DFT results

## COH adsorbed on Rh(111)
rev-vdW-DF2 results
closest C(ads)–Rh(surf) contact: 1.98 Å
C–O bond length in the adsorbate: 1.33 Å
O–H bond length in the adsorbate: 0.98 Å